First-principles data

Q: What does r2SCAN+rVV10 give for trigonal Mn4S5Zn in P3m1?
A: The maximum atomic magnetic moment μ_max is 4.11 Bohr magnetons, the Js is 0.00 T and the ferromagnetic stabilization energy relative to the lowest competing magnetic order is -189 meV per magnetic atom.

When Cl3Gd (P63/m) is measured, the saturation magnetisation is 0.845 T (maximum (low-temperature limit) value).
Task: estimate the DFT (r2SCAN) result for hexagonal Cl3Gd.
Answer: maximum atomic magnetic moment μ_max 6.98 Bohr magnetons, Js 0.83 T and ferromagnetic stabilization energy relative to the lowest competing magnetic order 0.0 meV per magnetic atom